Computed values

According to RPBE on rescaled r2SCAN geometries, N trapped at a vacancy in W in Im-3m (N next to 5 W, including the vacancy's formation, N taken from N2 gas) (remark: not checked against measurements) has a heat of solution without zero-point correction of 2.57 eV and a solution energy E$_{sol}$ with r²SCAN ZPE of 2.59 eV.